RPBE predicts that grain-boundary diffusion of interstitial F along the Σ5 (310)[001] STGB of CsCl-type IrAl (remark: not checked against measurements) has a defect segregation energy, E_seg, from the IrAl bulk to the boundary (negative for attraction) of -3.44 eV.